According to DFT-HSE06, In3GaTeSe3 (P3m1) has a computed largest gap near EF of 0.819 eV and a computed HOMO-LUMO energy gap ΔEHL of 0.819 eV.
According to GFN1-xTB (tight binding), substitutional vanadium on the molybdenum site in W2MoS6 (P1) (sublattice concentration 1/4) has a computed largest gap near EF of 0.845 eV and a computed HOMO-LUMO energy gap ΔEHL of 0.000 eV.